Q: What does DD-r2SCAN give for a tin-on-gallium substitution next to a cadmium-on-gallium substitution (SnGa–CdGa) in hexagonal gallium(III) nitride (in its lowest form at each charge) (remark: not checked against measurements)?
A: The Ω_rel for q = +1 with E_F at the valence-band maximum is 15.4 Å³, the V_rel (q = +1, E_F = CBM) is 21.5 Å³, the linear strain dependence of the formation energy under in-plane biaxial tension on (001), defect charge +1, Fermi level pinned at the valence band edge is -395 meV/%, the lowest slope of formation energy vs. tensile strain among defect orientations, uniaxial stress along [100], charge +1, Fermi level at the valence band maximum is -137 meV/% and the formation energy change per unit tensile strain under [100] uniaxial stress, highest value over orientations, q = +1, E_F at the valence band maximum is -131 meV/%.

Task: estimate the DFT (r2SCAN) result for tantalum trialuminide (TaAl3) (I4/mmm) (D022 structure, under a constant hydrostatic pressure of 8 GPa, in tension along [001], other stresses relaxed, stress and strain counted from the hydrostatic state).
Answer: H(ε = 15%) − H(ε = 0) in tension 271.1 meV atom⁻¹

Q: What does r2SCAN+rVV10 give for CF2/diamond(111) with 1 ML of H atop the surface C atoms (coverage 1.14 per nm², intact)?
A: The E_def(surface) is 0.00 eV, the deformation energy of the adsorbate is 0.00 eV, the interaction energy of adsorbate and substrate frozen in their adsorbed geometries is -0.17 eV, the nonlocal dispersion contribution to the adsorption energy is -0.12 eV, the ΔZPE of adsorption is 0.01 eV and the highest harmonic ν̃ of the adsorbate is 1186 cm^-1.

Task: estimate the HSE06 (partly with r2SCAN force constants) + T-matrix and Boltzmann transport result for an interstitial iron atom (Fe_i) in monoclinic zirconium oxide (P21/c) (charge +3, 3 unpaired electrons, no free-carrier scattering, 1e20 defects/cm³, averaged over directions) (remark: the same calculation in r2SCAN missed its lab check on dopants that give free carriers; the defect's scattering is probably a little low; leaves out scattering by the defect's spin or reorientation; the host's anharmonic force constants fit less well than usual).
Answer: lattice thermal conductivity at room temperature with defect scattering from force-constant changes only (defect mass neglected) 8.89 W m-1 K-1

Q: What does r2SCAN+rVV10 give for a wurtzite Zn0.67Mg0.33O(0001) thin-film capacitor with its top and bottom W(110) electrodes shorted together (8 cation planes thick, ordered alloy with zigzag chains of the rarer cation, bcc W strained to fit the film, single domain, at the interface that the polarization points away from) (remark: not checked against measurements; the electrode is strained by up to 5.7%; an interface reacted)?
A: The density of atomic contacts across the interface between film-side O and electrode-side W is 22.0 per nm², the minimum distance between O in the film and W in the electrode is 2.05 angstrom, the average O(film)–W(electrode) contact distance is 2.19 angstrom, the density of atomic contacts across the interface between film-side Zn and electrode-side W is 20.8 per nm², the minimum distance between Zn in the film and W in the electrode is 2.66 angstrom and the average Zn(film)–W(electrode) contact distance is 3.05 angstrom.

Task: estimate the DD-PBE0 on HSE06 geometries result for F on O's site next to Si on Hf's site in HfZrO4 (Pc) (polar orthorhombic phase, Hf and Zr in alternate (001) planes, charge 0, spin 1/2, on the O site with 2 Hf and 1 Zr at a mean 2.11 Å, about C1 symmetry, nucleus: Zr with 7 O at 2.10 to 2.29 Å, 3.3 Å from the atom with the most spin) (remark: this charge is never the stable one; the isotropic part lacks core polarization).
Answer: ⁹¹Zr anisotropic hyperfine coupling constant b (A∥ = a + 2b) -0.89 MHz

Task: estimate the DFT (r2SCAN) result for an O atom (bonded to 4 In; 3.15 Å from the defect) at interstitial H (charge +1; as a hydroxyl; nearest metals In at 2.7 Å, In at 2.8 Å, Zn at 2.8 Å, In at 2.9 Å and In at 3.1 Å) in amorphous In-Zn oxide (In:Zn = 2:1) (remark: not checked against measurements; a learned potential made the glass; without the cell's charged background, about 0.2 eV higher per unit of positive charge; with the core hole its sign may differ).
Answer: initial-state O 1s core-level binding energy shift relative to the O average in the defect-free film 0.09 eV and initial-state O 1s core-level binding energy shift relative to the same atom in the defect-free structure 0.15 eV

Q: What does LAK on r2SCAN geometries give for an O atom (of a hydroxyl; neighbours Ga at 2.05 Å (which has 6 O), In at 2.26 Å (5 O), In at 2.34 Å (6 O); H at 0.991 Å; 0.99 Å from the defect) at interstitial H (charge +1; as a hydroxyl; nearest metals Ga at 2.7 Å, In at 2.7 Å, In at 2.8 Å, In at 2.9 Å and In at 3.0 Å) in amorphous multicomponent oxide with In, Ga and Zn cations in a mole ratio of 4:1:1 (remark: such values missed their lab check; a learned potential made the glass; includes a lasting rearrangement of the glass)?
A: The ¹⁷O quadrupolar coupling constant C_Q is -4.97 MHz and the EFG asymmetry parameter η is 0.63.